| Compound | System | Method | Remark | ¹⁷O C_Q [MHz] | Asymmetry η_Q of the quadrupole coupling tensor |
|---|---|---|---|---|---|
| amorphous InGaZnO4 of low density (5.53 g/cm³) | O atom (bonded to 1 In, 2 Ga and 1 Zn; 3.62 Å from the defect) at interstitial H (charge +1; as a hydroxyl; nearest metals In at 2.6 Å, Ga at 2.6 Å, In at 3.0 Å, Ga at 3.0 Å and Zn at 3.5 Å) | r2SCAN | such values missed their lab check; a learned potential made the glass; includes a lasting rearrangement of the glass | -3.40 | 0.68 |